First-principles data

Crystal	Space group	System	Theory	Remark	Result
the gas-phase dissociative electron attachment e⁻ + MoCp(OMe) → Mo(OMe) + Cp⁻	-	-	B2GP-PLYP-D3(BJ)//ωB97X-D3(BJ)	not checked against measurements	thermochemical reaction threshold ΔE(0 K) 2.64 eV
*CFO → *CF + *O over Co(0001)	-	-	harmonic transition-state theory on optB88-vdW//rev-vdW-DF2	the same calculation in rev-vdW-DF2 missed its lab check on barriers	log₁₀ of the forward rate constant k_f (s⁻¹) at 200 °C 2.5; log₁₀ of the forward rate constant k_f (s⁻¹) at 300 °C 4.3; log₁₀ of the forward rate constant k_f (s⁻¹) at 400 °C 5.5; log10 k_b (s⁻¹ per site, unit coverages) at 300 °C -0.1
Mg1 O1	-	copper at the magnesium position (Cu_Mg)	G0W0 from r²SCAN + r²SCAN relaxation energies	less sure for a partly filled d or f shell; the host's gap may be too narrow; not converged with the cell's size; not checked against measurements	E(0/-) - E_VBM 4.90 eV
amorphous InGaZnO4	-	O atom (of a hydroxyl; neighbours Zn at 1.98 Å (which has 4 O), In at 2.20 Å (6 O), In at 2.46 Å (6 O); H at 0.980 Å; 0.98 Å from the defect) at interstitial H (charge +1; as a hydroxyl; nearest metals Zn at 2.4 Å, In at 2.7 Å, In at 2.9 Å, Zn at 2.9 Å and In at 2.9 Å), 1 eV broadening, energy scale calibrated to ZnO's measured peak	r²SCAN with a full core hole	such values missed their lab check; a learned potential made the glass; includes a lasting rearrangement of the glass	O K-edge absorption onset at a cross section of 0.25 Mb 533.61 eV; intensity-weighted mean energy of the O K-edge absorption (528–548 eV) 539.23 eV; E_peak (O K-edge XAS, peak 1 of 2) 536.3 eV; position of the 2nd of 2 oxygen K-edge absorption peaks 538.2 eV
a-SiOCN containing 11 at.% H (Si40O40N18C10H14 cell)	-	one NO molecule, within a ring of 7 Si, 2 N and 5 O at a single cell's bottleneck, centred 1.8 Å from the nearest atom of the undeformed glass, tightest contact 2.40 Å from N to O	r²SCAN+rVV10	not checked against measurements; the glass is a bond-switching model; the search can miss sites where the gas takes an electron or reacts	permeation activation energy E_P (maximum along the most favorable pathway through the glass, measured from the free gas) 1.57 eV; energy barrier for diffusion along the easiest path through the glass (highest point minus lowest-energy site) 1.95 eV; zero-point energy correction to the permeation barrier 0.06 eV
interstitial H in amorphous In-Zn oxide (In:Zn = 1:5)	-	-	HISS	a learned potential made the glass; not checked against measurements	site-to-site spread (SD) of the lowest single-hop O–O proton transfer barrier, q = +1 0.25 eV
Lu3 Pt4	R-3	r2SCAN lattice parameters and atomic positions	DFT-r2SCAN	-	a-axis ρ₀λ figure of merit in the constant-mean-free-path approximation 25.9 ×10⁻¹⁶ Ω m²; c-axis ρ₀λ figure of merit in the constant-mean-free-path approximation 22.3 ×10⁻¹⁶ Ω m²; resistivity times electron mean free path (same λ for all states, from the directional mean of the conductivity) 24.6 ×10⁻¹⁶ Ω m²
ZrO2:Zn (Pca2₁, 3.12% cation-site substitution, 1.56% of O sites vacant for charge balance)	-	Zr31ZnO63 SQS (one configuration), (111) film, in-plane strain -2% biaxial, single domain, long axis labelled 1, polarization axis labelled 3 with its sense taken from the fluorite parent	DFT-r2SCAN	not checked against measurements	clamped-film piezoelectric coefficient d33,f along the film normal -4.33 pm/V
RuAl	Pm-3m	step along [1-10] on the (110) surface, unreconstructed, one layer high, from the vicinal (2 2 -1) surface with terraces 6.0 Å wide, second lowest-energy edge termination in PBEsol at midway chemical potentials, whose least coordinated atom is Ru with 7 neighbours, with 0.5 fewer Al atoms per period than the crystal and its terraces would have	DFT-PBEsol	such dipoles came out smaller than the few measured ones	dipole moment per step-edge period μ_step (positive for a work function decrease) 0.007 D
gaseous PtS2⁺	-	quartet, rearranged, cation of: platinum disulfide	ωB97X-D3(BJ)	a ground state's spin is unsure	charge on the Pt atom from Hirshfeld population analysis (HPA) 0.58 e; Hirshfeld charge on each S atom 0.21 e; Hirshfeld ρ_s(Pt) 1.16; integrated spin density on each S atom (Hirshfeld partitioning) 0.92
amorphous multicomponent oxide with In, Ga and Zn cations in a mole ratio of 4:2:3	-	Ga atom (bonded to 4 O; 3.07 Å from the defect) at interstitial H (charge -1; as a hydroxyl; nearest metals Zn at 2.5 Å, Zn at 2.5 Å, In at 2.6 Å, In at 2.9 Å and In at 3.0 Å)	HSE06 on r²SCAN geometries	such values missed their lab check; a learned potential made the glass; it may ionize in a larger cell; metals trap two of the electrons, and in HSE06 such forms are almost never as stable as charge +1	C_Q (e²qQ/h) of ⁷¹Ga 15.3 MHz
Cu_n (n = 4) on an α-cristobalite SiO2(101) slab with 4.9 surface Si-H bonds per nm²	-	unreacted adsorbed state	r²SCAN+rVV10	this method missed its lab check; rests on an intact structure that is metastable against reacting with the surface	energy of the heaped or upright form less the flat-lying form 0.77 eV
isolated neutral Mn–Cu diatomic system	-	zero of energy at infinitely separated atoms, lowest electronic state obtained	scalar-relativistic MP2	not checked against measurements	interaction energy ΔE_int at 0.25 Å 7807.7 eV; interaction energy ΔE_int at 0.35 Å 3445.7 eV; interaction energy ΔE_int at 0.4 Å 2436.0 eV; interaction energy ΔE_int at 0.45 Å 1675.8 eV; interaction energy ΔE_int at 0.6 Å 608.2 eV; interaction energy ΔE_int at 0.7 Å 341.1 eV
α-Al2O3	R-3c	Hf on Al's site, charge 0, spin 1/2, about C3 symmetry, nucleus: Al with 6 O at 1.84 to 1.97 Å, 3.62 Å from the atom with the most spin, mean of 3 alike	DFT-HSE06	the isotropic part lacks core polarization	principal ²⁷Al hyperfine coupling of smallest magnitude 2.18 MHz; intermediate-magnitude principal value of the ²⁷Al hyperfine tensor 2.50 MHz; aluminum-27 A-tensor principal value with the largest magnitude 3.26 MHz
reaction MoCp(CO)2(NO)* + O* → MoCp(CO)(NO)* + CO2* on Mo(111)	-	-	harmonic transition-state theory on RPBE//rev-vdW-DF2	a much lower path may exist; only an estimate, as no saddle converged	log10 k_fwd (s⁻¹ per site, unit coverages) at 200 °C -16.0; log10 k_fwd (s⁻¹ per site, unit coverages) at 300 °C -11.0; log10 k_fwd (s⁻¹ per site, unit coverages) at 400 °C -7.5; log10 k_b (s⁻¹ per site, unit coverages) at 300 °C -13.6
amorphous In-Ga-Zn oxide (In:Ga:Zn = 5:1:3)	-	O atom (neighbours Zn at 1.88 Å (which has 4 O), Zn at 1.91 Å (4 O), In at 2.07 Å (5 O); 3.73 Å from the defect) at an O vacancy (charge 0; the missing O was bonded to 3 In; nearest metals In at 2.0 Å, Zn at 2.2 Å, In at 2.4 Å, In at 2.5 Å and In at 2.9 Å)	DFT-r2SCAN	not checked against measurements; a learned potential made the glass; the structure isn't a minimum in HSE06; it may ionize in a larger cell; with the core hole its sign may differ	O 1s BE shift (initial state only) vs. mean O BE of the defect-free film -1.01 eV; defect-induced initial-state shift in the O 1s binding energy of the same atom -0.74 eV
Ru(0001) surface covered by disordered RuO2 with 3.8 OH/nm² (Ru native-oxide model)	-	reaction MoCl5 → MoCl4* + Cl* at a full inhibitor layer of acetic acid (bound by AcOH + OH* → C2H3O2* + H2O; 3.8 per nm²), surface cell area 1.57 nm²	r²SCAN+rVV10	one patch of a glass that a learned potential made; other bonds change too	net Bader charge of the reacting Ru atom at the TS 1.60 e; net Bader charge of the reacting Mo atom at the TS 2.05 e; net Bader charge of the reacting Cl atom at the TS -0.46 e
Ta,N-codoped polar orthorhombic ZrO2 (Pca2₁) with Ta on 6.25% of cation sites and N on 3.12% of anion sites	-	stress-free, one Zr30Ta2O62N2 SQS, monodomain, 1 = long axis, 3 = polarization direction with fluorite as the nonpolar reference	DFT-PBEsol	not checked against measurements	elastic stiffness coefficient c44 (Voigt notation) 82 GPa; elastic stiffness coefficient c55 (Voigt notation) 84 GPa; elastic stiffness coefficient c66 (Voigt notation) 120 GPa
fragmentation pathway [GaFCl]⁺ → GaCl + [F]⁺ (gas phase)	-	-	ωB97M-V//ωB97X-D3(BJ)	not checked against measurements	dissociation energy at 0 K 11.81 eV
splitting of Hf(NH)Cl3* into HfCl3* + NH* on the mixed hafnium/nitrogen-terminated HfN(100) surface	-	-	harmonic transition-state theory on rev-vdW-DF2	this method missed its lab check on barriers; the program warned about an electronic state; only an estimate, as no saddle converged	log10 k_b (s⁻¹ per site, unit coverages) at 300 °C 10.4
(001)-oriented polar orthorhombic Hf0.5Zr0.5O2 (space group Pca2_1) between short-circuited titanium-terminated TiN(111) electrodes	-	8 cation planes thick, ordered alloy, rock-salt TiN strained to fit the film, abrupt single-domain model, polarization counted from cubic fluorite, with 1/2 N added for each outermost cation at its top interface	PBEsol on r²SCAN+rVV10 geometries	not checked against measurements; a band edge is near the Fermi level in r2SCAN+rVV10, so carriers may spill into the film	ferroelectric modulation of the two-interface mean electron barrier (P↑ minus P↓) -0.20 eV
2H-MoSe2 (space group P63/mmc) with Nb replacing 3.12% of the Mo atoms (5.0×10²⁰ cm⁻³)	-	bulk layered material, ordered neutral dopants, lattice constants fixed at pristine r2SCAN+rVV10 values, SOC neglected	LAK on r²SCAN+rVV10 geometries	the same calculation in HSE06 missed its lab check	plasma effective mass of holes (undoped host, rigid bands, same carrier density) 0.987 m0; ħω_p (unscreened, undoped host in the RBA, equal hole density) 0.840 eV
CH2NH2* → CHNH2* + H* on the Si-terminated CoSi2(111) surface	-	-	harmonic transition-state theory on rev-vdW-DF2	this method missed its lab check on barriers	log₁₀ of the forward rate constant k_f (s⁻¹) at 200 °C 10.2; log₁₀ of the forward rate constant k_f (s⁻¹) at 300 °C 10.9; log₁₀ of the forward rate constant k_f (s⁻¹) at 400 °C 11.4; log10 k_b (s⁻¹ per site, unit coverages) at 300 °C 10.4
hcp Ru(11-20) with a thin SiOCH capping layer generated by melt-quench	-	layer loading 58 atoms per square nanometre, mean of 2 model structures, 80 Å² cell in plane	DFT-r2SCAN	a learned potential made the layer; some of the deposited atoms didn't stay	mean Ru-C nearest-neighbour distance for bonds between added atoms and the substrate 2.08 Å; mean Ru-H nearest-neighbour distance for bonds between added atoms and the substrate 1.85 Å; mean Ru-O nearest-neighbour distance for bonds between added atoms and the substrate 2.15 Å; mean Ru-Si nearest-neighbour distance for bonds between added atoms and the substrate 2.54 Å
Si–Si bond-breaking reaction of SiH2(SiH3)-SiH3, a cluster model for silicon, with HF plus HCl in water	-	3 additional explicit water molecules, 1 M preassociated etchant, direct pathway without adduct formation	ωB97M-V/SMD//B3LYP-D4	this method missed its lab check; the change with temperature is unreliable	overall free-energy barrier ΔG‡ (80 °C, largest climb from the reactants or any earlier minimum) 141.7 kJ/mol; per-bond log10 TST rate (rate in s⁻¹) for 1 M preassociated etchant at T = 80 °C -8.1
W(110) (clean surface)	-	reaction MoF6 → MoF5* + F* at a full inhibitor layer of butanethiol (bound by BuSH → C4H9* + S* + ½ H2; 2.7 per nm²), less one molecule per cell,, surface cell area 1.48 nm²	rev-vdW-DF2//r²SCAN+rVV10	not checked against measurements; from a constrained structure, not a true saddle	E_TS − E(separated reactants) -2.95 eV; E_TS(inhibited) − E_TS(uninhibited), each at its best site -0.34 eV
the reaction Al(N(CH3)2)2I* → Al(N(CH3)2)I* + N(CH3)2* on Al-terminated θ-CuAl2(001)	-	-	r²SCAN+rVV10//rev-vdW-DF2	this method puts whole depositions too far uphill	surface reaction energy ΔE, each adsorbate in its own cell 0.20 eV
(Li, Zr)-codoped w-GaN with Li on 2.08% and Zr on 4.17% of cation sites	-	cell and ions relaxed to zero stress, one Ga45Zr2LiN48 SQS cell, single ferroelectric domain	DFT-HSE06	not checked against measurements	stress-form piezoelectric constant (e33) 0.93 C m⁻²; stress-form piezoelectric constant (e31) -0.44 C m⁻²; stress-form piezoelectric constant (e15) -0.29 C m⁻²; substrate-clamped piezoelectric coefficient (e31,f) -0.70 C m⁻²
gaseous GeH2(NCMe)	-	name: (acetonitrile)dihydridogermanium	B2GP-PLYP-D3(BJ)//ωB97X-D3(BJ)	not checked against measurements	VIE 7.67 eV; IE_ad 7.03 eV; adiabatic EA with the anion optimized to a complex of weakly interacting fragments 0.80 eV; vertical detachment energy of the anion (weakly bound fragments) 1.49 eV
amorphous InZnO_x (In/Zn = 2/1)	-	Zn atom (neighbours O at 1.92, 1.99 and 2.07 Å; H at 1.61 Å; nearest metal Zn at 2.74 Å; 1.61 Å from the defect) at interstitial H (charge -1; as H on metal; nearest metals Zn at 1.6 Å, Zn at 1.7 Å, In at 3.0 Å, Zn at 3.3 Å and In at 3.4 Å)	HSE06 ΔSCF on r²SCAN geometries	not checked against measurements; a learned potential made the glass; usually not the lowest form at this charge; without the cell's charged background, about 0.2 eV higher per unit of positive charge	E_B(Zn 2p) − ⟨E_B(Zn 2p, defect-free film)⟩ 0.04 eV
fluorine substituting for oxygen in amorphous indium gallium oxide with In:Ga = 1:5	-	charge state +1, fluoride ion, F–Ga bond lengths 1.89, 1.93 and 2.32 Å	DFT-r2SCAN	a learned potential made the glass	highest defect-mode frequency in the harmonic, fixed-host approximation 493 cm-1; q_Bader of that F -0.78 e
Hf1 O4 Si1	I41/amd	zinc at the hafnium position (Zn_Hf), charge -2, atom: O with 1 Si at 1.61 Å, 1 Zn at 2.11 Å and 1 Hf at 2.17 Å, 2.1 Å from the defect	PBEsol ΔSCF on r²SCAN geometries	such values missed their lab check	E_B(O 1s) − E_B(O 1s, perfect crystal) -1.15 eV